Calculated properties

[a constant relaxation time in r²SCAN with spin-orbit coupling] rhombohedral thallium indium selenide (TlInSe2) [#160], temperature: 600, doping: 19: thermoelectric power from the band structure alone for 10¹⁹ electrons/cm³ at 600 K = -371 μV K⁻¹, thermopower at 600 K for 10¹⁹ cm⁻³ hole doping within the constant scattering time approximation = 360 μV K⁻¹
[a constant relaxation time in r²SCAN with spin-orbit coupling] trigonal BaMg2Sb2 [#164], temperature: 600, doping: 19: thermoelectric power from the band structure alone for 10¹⁹ electrons/cm³ at 600 K = -418 μV K⁻¹, thermopower at 600 K for 10¹⁹ cm⁻³ hole doping within the constant scattering time approximation = 342 μV K⁻¹